First-principles data

r²SCAN predicts that diffusion of interstitial C in ZrSi₂ (space group Cmcm) (remark: not checked against measurements; the barrier within one plane is at rougher settings; one hop wasn't confirmed by a DFT saddle, so a barrier may be higher) has an activation energy for migration in the (010) plane neglecting zero-point energy of 1.21 eV and a migration energy E_m within the (010) plane including zero-point energy of 1.17 eV.